Simulation summary

a 6-layer stack of H-MoTe2 in AbA BcB CaC AbA BcB CaC stacking (sites lettered from the bottom, anions in capitals) was studied in optB86b-vdW (remark: not checked against measurements), where its VBM relative to the vacuum level above equals -5.031 eV and its conduction-band minimum (CBM) measured from the upper-surface vacuum level equals -4.310 eV.
Within DFT (LDA), a 5-layer stack of WS2 in AbA BcB CbC BaB AcA stacking (sites lettered from the bottom, anions in capitals) (remark: not checked against measurements) is found to have a VBM relative to the vacuum level above of -5.395 eV and a conduction-band minimum (CBM) measured from the upper-surface vacuum level of -4.478 eV.
Within rev-vdW-DF2 with spin-orbit coupling, bilayer SnS2 (parallel, AbC BcA stacking) (sites lettered from the bottom, anions in capitals) (remark: not checked against measurements) is found to have a VBM energy at 0.28 of the Γ→M path referenced to the vacuum level above of -6.906 eV, a layer-projected weight of the valence band maximum (VBM) on layer 1 from the bottom of 50 %, a layer-projected weight of the valence band maximum (VBM) on layer 2 from the bottom of 50 %, an E_C(M) − E_vac,top of -5.663 eV, a layer 1 character of the conduction-band minimum (bottom layer = 1) of 50 % and a layer 2 character of the conduction-band minimum (bottom layer = 1) of 50 %.
monolayer Bi2Se3 supported on a monolayer of polar α-phase In2Se3 (1×1 on 1×1 cells, the polar layer strained to fit, the polar layer's dipole towards Bi2Se3, which lies on its fourfold side) was studied in rev-vdW-DF2 (remark: not checked against measurements), where its VBM relative to the vacuum level above equals -5.490 eV and its conduction-band minimum (CBM) measured from the upper-surface vacuum level equals -5.268 eV.
a 5-layer stack of WSe2 in AbA BcB CbC BcB CaC stacking (sites lettered from the bottom, anions in capitals) was studied in rev-vdW-DF2 with spin-orbit coupling (remark: not checked against measurements), where its E_v(K) vs. top-surface vacuum level equals -5.085 eV, its layer-projected weight of the valence band maximum (VBM) on layer 1 from the bottom equals 0.00 %, its layer-projected weight of the valence band maximum (VBM) on layer 2 from the bottom equals 0.00 %, its layer-projected weight of the valence band maximum (VBM) on layer 3 from the bottom equals 0.00 %, its layer-projected weight of the valence band maximum (VBM) on layer 4 from the bottom equals 1 % and its layer-projected weight of the valence band maximum (VBM) on layer 5 from the bottom equals 99 %.
Within rev-vdW-DF2 with spin-orbit coupling, a stack of α-In2Se3-type Ga2Se3 (fourfold side down), α-In2Se3-type Ga2Se3 (fourfold side down) and α-In2Se3-type Ga2Se3 (fourfold side up) (bottom to top) in AbBcA BaAcB AcBbA stacking (sites lettered from the bottom, anions in capitals) (remark: not checked against measurements; rough, as the gap is nearly or fully closed) is found to have a VBM energy at 0.33 of the Γ→M path referenced to the vacuum level above of -5.015 eV, a layer-projected weight of the valence band maximum (VBM) on layer 1 from the bottom of 0.00 %, a layer-projected weight of the valence band maximum (VBM) on layer 2 from the bottom of 65 %, a layer-projected weight of the valence band maximum (VBM) on layer 3 from the bottom of 35 %, an E_CBM(Γ) − E_vac (top side) of -4.969 eV and a layer 1 character of the conduction-band minimum (bottom layer = 1) of 85 %.
a parallel bilayer of MgCl2 on H-MoTe2 in AbA BcA stacking (sites lettered from the bottom, anions in capitals, strained to a common lattice) was studied in HSE06 on r²SCAN+rVV10 geometries (remark: not checked against measurements), where its E_v(K) vs. top-surface vacuum level equals -5.099 eV, its layer-projected weight of the valence band maximum (VBM) on layer 1 from the bottom equals 100 %, its layer-projected weight of the valence band maximum (VBM) on layer 2 from the bottom equals 0.00 %, its CBM at K vs. vacuum (top surface) equals -3.649 eV, its layer 1 character of the conduction-band minimum (bottom layer = 1) equals 100 % and its layer 2 character of the conduction-band minimum (bottom layer = 1) equals 0.00 %.
a bilayer of α-In2Se3 (fourfold side down) in AbBcA CaAbC stacking (sites lettered from the bottom, anions in capitals) was studied in HSE06 on r²SCAN+rVV10 geometries (remark: not checked against measurements; a layer's own planes slip at some shifts, so it may keep its form only by symmetry), where its VBM energy at 0.30 of the Γ→M path referenced to the vacuum level above equals -6.957 eV, its layer-projected weight of the valence band maximum (VBM) on layer 1 from the bottom equals 0.00 %, its layer-projected weight of the valence band maximum (VBM) on layer 2 from the bottom equals 100 %, its E_CBM(Γ) − E_vac (top side) equals -6.762 eV, its layer 1 character of the conduction-band minimum (bottom layer = 1) equals 94 % and its layer 2 character of the conduction-band minimum (bottom layer = 1) equals 6 %.
Within rev-vdW-DF2, a 5-layer stack of BN in Ab Bc Ab Bc Ab stacking (sites lettered from the bottom, anions in capitals) (remark: not checked against measurements) is found to have a VBM relative to the vacuum level above of -6.036 eV and a conduction-band minimum (CBM) measured from the upper-surface vacuum level of -1.741 eV.
an NbOI2-type monolayer of NbOCl2 (at +2% strain along the halogen-bridged axis with the other axis held, relaxed from a polar start) was studied in DFT (r2SCAN) (remark: not checked against measurements), where its VBM relative to the vacuum level above equals -6.211 eV and its conduction-band minimum (CBM) measured from the upper-surface vacuum level equals -5.164 eV.
Within HSE06 on r²SCAN+rVV10 geometries, 3R-stacked bilayer MoS2 (AbA BcB) (at -1% biaxial strain, sites lettered from the bottom, anions in capitals) (remark: not checked against measurements) is found to have a zone-center VBM energy with the top-side vacuum level set to zero of -6.057 eV, a layer-projected weight of the valence band maximum (VBM) on layer 1 from the bottom of 47 %, a layer-projected weight of the valence band maximum (VBM) on layer 2 from the bottom of 53 %, a CBM at K vs. vacuum (top surface) of -4.072 eV, a layer 1 character of the conduction-band minimum (bottom layer = 1) of 100 % and a layer 2 character of the conduction-band minimum (bottom layer = 1) of 0.00 %.
an antiparallel-stacked heterobilayer of HfS2 atop H-phase MoTe2 with the stacking sequence AbA BaC (sites lettered from the bottom, anions in capitals, strained to a common lattice) was studied in DFT (LDA) (remark: not checked against measurements; rough, as the gap is nearly or fully closed), where its VBM relative to the vacuum level above equals -5.542 eV and its conduction-band minimum (CBM) measured from the upper-surface vacuum level equals -5.537 eV.